Calculated properties

Formula	Case	Method	Remark	Result
gaseous AlHBr2	name: dibromohydridoaluminium	ωB97M-V//ωB97X-D3(BJ)	-	Br 4p component of the MO emptied upon vertical ionization 99 %; root-mean-square radius of the orbital emptied on vertical ionisation 2.3 Å
SiMe2(OMe)2 adsorbed on hydroxylated α-Al2O3(0001), with 15.3 bridging OH per nm²	coverage 0.73 per nm², intact	ωB97M-V//r2SCAN+rVV10	not checked against measurements	E_ads (negative for stable adsorption) -0.83 eV
surface reaction CHNH* → CNH* + H* on the Si-terminated IrSi(011) surface (axes b < a < c)	-	r2SCAN+rVV10//rev-vdW-DF2	not checked against measurements	reaction energy E_rxn, non-interacting separate adsorbates 0.46 eV
one Ta atom on substrate-free monolayer 1H-MoS2 with a Mo-centred vacancy including three of its first-shell S atoms (cut from the top face)	-	RPBE on r2SCAN+rVV10 geometries	the same calculation in r2SCAN+rVV10 missed its lab check	E_bind at the most favourable binding site, free-atom reference, positive when bound 9.02 eV; energy at the most stable site relative to an adatom on the pristine sheet -6.71 eV
H_i defect in amorphous In-Ga-Zn oxide, cation ratio In:Ga:Zn = 4:2:3	mean over 5 sites with 2 In + 1 Zn around the hydroxyl's O	HSE06	a learned potential made the glass; not checked against measurements	lowest single-hop barrier for proton transfer to another O, charge +1 0.71 eV
indium zinc oxide (amorphous, 1 In per 3 Zn)	O atom (bonded to 4 Zn; 3.32 Å from the defect) at interstitial H (charge -1; as H on metal; nearest metals Zn at 1.7 Å, Zn at 1.7 Å, Zn at 2.5 Å, Zn at 2.7 Å and Zn at 2.8 Å)	HSE06 on r2SCAN geometries	such values missed their lab check; a learned potential made the glass; usually not the lowest form at this charge	oxygen-17 quadrupolar coupling C_Q 1.85 MHz
the reaction HCOOH* + O* → HCOO* + OH* on Ru(0001)	-	RPBE//rev-vdW-DF2	not checked against measurements	reaction energy E_rxn, non-interacting separate adsorbates -0.19 eV
adsorbed O atom on the Ir(111) surface	1.7 O atoms/nm², most stable site	r2SCAN+rVV10 on rescaled rev-vdW-DF2 geometries	the same calculation in rev-vdW-DF2 missed its lab check on pure metals	ΔE_O = E(O*) − E(*) − [E(H2O, gas) − E(H2, gas)] 0.47 eV
Cu vacancy on Al-terminated D513 Cu2Al3(0001)	ideal cut	r2SCAN	this method missed its lab check on pure metals' adatoms; its lowest form is Al vacancy plus Al on Cu's site; a lower path may exist; another, rearranged cut of this plane is lower; this ideal face wouldn't be stable in equilibrium	migration energy barrier 1.65 eV; sum of formation and migration energies for diffusion, stoichiometric composition at 300 °C 2.78 eV; migration barrier counted from the lowest metastable state on its path 1.48 eV
gas-phase dissociative electron attachment e⁻ + InHEt → InEt⁻ + H	-	PBE0-D3(BJ)//ωB97X-D3(BJ)	not checked against measurements	0 K thermochemical threshold energy 1.15 eV
Si–H bond cleavage in Si(OH)3-H by OH⁻ in aqueous solution	3 further explicit waters, etchant at 1 mol/L, an alternative to the lowest path found, associative path	LC-ωPBE-D3(BJ)/SMD//B3LYP-D4	this method missed its lab check	Δ‡G at 25 °C (greatest increase from the reactants or any preceding local minimum) 52.6 kJ mol⁻¹
Si(001)-(2×1) with no spectator adsorbates around the reaction site	reaction BCl* → B* + Cl* (decomposition of an adsorbed fragment; the group's Cl moves to a surface Si atom that is bonded to its site) bridging neighbouring atoms of two dimers in one row (Si and Si), 2.36 nm² cell	r2SCAN+rVV10	this method missed its lab check on barriers; a state with two lone dangling bonds may have a lower, spin-polarized form; the surface rearranged as it relaxed	activation energy 1.39 eV; barrier for the reverse reaction 1.22 eV